DFT results

Q: What does PBE give for MgZnSe2 [P3m1] (+0.75% uniaxial strain along [11-20])?
A: The lowest optical-branch frequency at the BZ center (negative for an imaginary mode) is 52.99 1/cm, the average high-frequency dielectric constant is 5.874 and the isotropically averaged refractive index n(λ → ∞) is 2.424.

Task: estimate the PBE result for TlBiS2 (thallium bismuth sulfide) [R-3m, no. 166].
Answer: lowest optical-branch frequency at the BZ center (negative for an imaginary mode) 37.34 1/cm

Q: What does MACE-MPA-0 (machine-learned potential) give for InAlO3 (indium aluminum oxide) [R3m, no. 160]?
A: The lowest optical-branch frequency at the BZ center (negative for an imaginary mode) is -130.7 1/cm.

Q: What does GFN1-xTB (tight binding) give for wurtzite gallium(III) nitride (applied [1-100]–[0001] shear of +4.5%)?
A: The lowest optical-branch frequency at the BZ center (negative for an imaginary mode) is 96.86 1/cm.

Task: estimate the PBE result for Y2PtZn [P4/mmm] (+1% biaxial strain in the (001) plane, other dimensions held).
Answer: lowest optical-branch frequency at the BZ center (negative for an imaginary mode) 76.87 1/cm

Task: estimate the GFN1-xTB (tight binding) result for BN (boron nitride) [Fmm2, no. 42] (pressurized to 3 GPa).
Answer: lowest optical-branch frequency at the BZ center (negative for an imaginary mode) 621.5 1/cm

Q: What does PBEsol give for La2NiZnO6 (lanthanum nickel zinc oxide) [R-3, no. 148] (uniaxial strain ∥ [0001]: -1.5%)?
A: The lowest optical-branch frequency at the BZ center (negative for an imaginary mode) is 98.23 1/cm.

Q: What does PBE give for Ge3Si [C2/m, no. 12] (uniaxial strain ∥ [001]: +3%)?
A: The lowest optical-branch frequency at the BZ center (negative for an imaginary mode) is 62.01 1/cm.

Q: What does PBE+D3(BJ) give for monoclinic indium monoselenide [C2/m, no. 12] (ε = +2.25% along [010], all other strain components zero)?
A: The lowest optical-branch frequency at the BZ center (negative for an imaginary mode) is 52.30 1/cm.

Task: estimate the SevenNet-0 (machine-learned potential) result for Cd3Zn5S5Se3 [Cm].
Answer: lowest optical-branch frequency at the BZ center (negative for an imaginary mode) 35.83 1/cm

Q: What does PBE+D3(BJ) give for LuNbSe4 (lutetium niobium selenide) [P-6m2, no. 187]?
A: The lowest optical-branch frequency at the BZ center (negative for an imaginary mode) is 13.75 1/cm.

Task: estimate the MACE-MPA-0 (machine-learned potential) result for half-Heusler NbCoSb.
Answer: lowest optical-branch frequency at the BZ center (negative for an imaginary mode) 161.5 1/cm

Task: estimate the rigid-ion Morse (force field) result for rutile-type zirconium dioxide (under biaxial strain of +1.2% in the (001) plane).
Answer: lowest optical-branch frequency at the BZ center (negative for an imaginary mode) 164.4 1/cm

Q: What does PBEsol give for AlInGa4As6 (aluminum indium gallium arsenide) [Cm, no. 8] (under biaxial strain of +3.6% in the (001) plane)?
A: The lowest optical-branch frequency at the BZ center (negative for an imaginary mode) is 55.01 1/cm.

Q: What does MACE-MPA-0 (machine-learned potential) give for Ti3SiGe4 [P-43m, no. 215]?
A: The lowest optical-branch frequency at the BZ center (negative for an imaginary mode) is 43.03 1/cm.

Q: What does PET-OMAD-S (machine-learned potential) give for CsCl (cesium chloride) [Pm-3m, no. 221] (-4.5% (110) biaxial strain, out-of-plane dimension fixed)?
A: The lowest optical-branch frequency at the BZ center (negative for an imaginary mode) is 102.6 1/cm.

Task: estimate the CHGNet 0.3.0 (machine-learned potential) result for Ni2MnGe (nickel manganese germanide) [Fm-3m, no. 225] (using the Ni2MnSn cell parameters).
Answer: lowest optical-branch frequency at the BZ center (negative for an imaginary mode) -105.5 1/cm

Q: What does LDA give for a free-standing 2D crystal of Sb2Te3 (antimony(III) telluride) (under an in-plane biaxial strain of +2%)?
A: The lowest optical-branch frequency at the BZ center (negative for an imaginary mode) is 49.37 1/cm.

Task: estimate the MACE-MPA-0+D3(BJ) (machine-learned potential) result for Zn3InScO6 (zinc indium scandium oxide) [R3m, no. 160].
Answer: lowest optical-branch frequency at the BZ center (negative for an imaginary mode) 55.36 1/cm

Q: What does CHGNet 0.3.0 (machine-learned potential) give for HfVO4 [P21] (remark: doubtful: it relaxed to a cell whose proportions differ from the given one's by over 8%)?
A: The lowest optical-branch frequency at the BZ center (negative for an imaginary mode) is 93.80 1/cm.

Q: What does PBE give for C3Si [P3m1, no. 156]?
A: The lowest optical-branch frequency at the BZ center (negative for an imaginary mode) is 324.8 1/cm.

Q: What does CHGNet 0.3.0 (machine-learned potential) give for WMoO6 (tungsten molybdenum oxide) [P4cc, no. 103] (under biaxial strain of -1.5% in the (100) plane)?
A: The lowest optical-branch frequency at the BZ center (negative for an imaginary mode) is -127.6 1/cm.

Q: What does r2SCAN+D3(BJ)-ATM give for YSc4N5 (yttrium scandium nitride) [I4/m, no. 87]?
A: The lowest optical-branch frequency at the BZ center (negative for an imaginary mode) is 199.4 1/cm.

Task: estimate the r2SCAN result for L12 Nb3Si.
Answer: lowest optical-branch frequency at the BZ center (negative for an imaginary mode) 210.3 1/cm

Task: estimate the AM05 result for LaScO3 (lanthanum scandate) [P3m1, no. 156].
Answer: lowest optical-branch frequency at the BZ center (negative for an imaginary mode) 130.2 1/cm

Q: What does SevenNet-l3i5 (machine-learned potential) give for Sr2RuTaO6 (strontium ruthenium tantalum oxide) [P4/mmm, no. 123]?
A: The lowest optical-branch frequency at the BZ center (negative for an imaginary mode) is 78.02 1/cm.

Task: estimate the LDA result for Ga5P2As2Sb [I-4m2, no. 119].
Answer: lowest optical-branch frequency at the BZ center (negative for an imaginary mode) 51.78 1/cm

Q: What does PET-OMAD-S (machine-learned potential) give for In2Al2Sb3As [R3m, no. 160] (using the Ga2Al2Sb3As cell parameters)?
A: The lowest optical-branch frequency at the BZ center (negative for an imaginary mode) is 20.75 1/cm.

Q: What does r2SCAN give for YSc4InN6 (yttrium scandium indium nitride) [Cm, no. 8] (applied [010]–[001] shear of +2.4%)?
A: The lowest optical-branch frequency at the BZ center (negative for an imaginary mode) is 119.8 1/cm, the average high-frequency dielectric constant is 8.782 and the isotropically averaged refractive index n(λ → ∞) is 2.963.

Q: What does PET-MAD-S 1.6 (machine-learned potential) give for PbZrO3 [P4mm] (-1.5% biaxial strain in the (001) plane)?
A: The lowest optical-branch frequency at the BZ center (negative for an imaginary mode) is -47.28 1/cm.

Q: What does EAM (force field) give for D022 tantalum trialuminide (uniaxial strain ∥ [110]: +1%)?
A: The lowest optical-branch frequency at the BZ center (negative for an imaginary mode) is 114.4 1/cm.

Q: What does LDA give for GaAlSb2 (gallium aluminum antimonide) [P3m1, no. 156] (-4.5% (11-20) biaxial strain, out-of-plane dimension fixed)?
A: The lowest optical-branch frequency at the BZ center (negative for an imaginary mode) is 24.93 1/cm.